First-principles data

* Ni5HfO4(BO3)2 (Pnma): r²SCAN+U total magnetic moment per atom 0.0 μB per atom
* CrVF5 (C2/c): r²SCAN+U largest site-resolved magnetic moment 3.06 μ_B, net magnetization 0.00 T, lowest energy among non-FM spin configurations, referenced to FM -1 meV per magnetic atom; vs experiment: saturation moment per atom 0.123 μB
* InMoN2 (P-31m): DFT (r2SCAN) total magnetic moment per atom 0.0 μB per atom
* ordered CoAs0.5P0.5 (P2_1/m): DFT (r2SCAN) largest site-resolved magnetic moment 0.35 μ_B, absolute DOS spin polarization at E_F 48 %
* In2GeSe2 (Pnma): r²SCAN+rVV10 D_calc 5.33 g/cm³, energy relative to competing phases 40 meV/atom, energy of cohesion 3.43 eV/atom
* La20Mn8AgC12Sb7 (Fm-3m): DFT-PBEsol (remark: the magnetic order is undecided) largest site-resolved magnetic moment 0.41 μ_B, net magnetization 0.04 T, absolute DOS spin polarization at E_F 1 %, lowest energy among non-FM spin configurations, referenced to FM 2 meV per magnetic atom
* Bi2IrSe5 (P-3), without spin polarization: r²SCAN+rVV10 formation enthalpy -0.3 eV/atom
* ScNbF7 (Imm2): r²SCAN+rVV10 average volume per atom 14 Å³ per atom
* SrMnGa2O6 (C2/c): r²SCAN+U calculated energy band gap 1.9 eV
* ZrReSi (P-62m): DFT (r2SCAN) average volume per atom 16 Å³ per atom
* Ga2GeO5 (P-1): DFT (r2SCAN) formation enthalpy -2.0 eV/atom
* Zn3In2O4 (P-3m1), no spin: DFT (r2SCAN) D_calc 6.21 g/cm³, energy of cohesion 3.66 eV/atom, total DOS at the Fermi energy 0.112 per eV per atom
* Cd3Cr9TeS15 (P1): hybrid DFT (HSE06) calculated smallest direct band-gap energy E_g,dir 1.35 eV
* Lu8Zr2V2Mo3Fe15 (R-3m): DFT (r2SCAN) D_calc 9.55 g/cm³, energy of cohesion 4.79 eV/atom, total DOS at the Fermi energy 0.503 per eV per atom
* FeTe2 (P-3m1): rev-vdW-DF2 formation enthalpy -0.1 eV/atom; vs experiment: FeTe2 (Pnnm): formation enthalpy -17.2 kcal/mol (298 K)
* Zr2Nb5WFe11 (P-6m2): DFT (r2SCAN) average volume per atom 14 Å³ per atom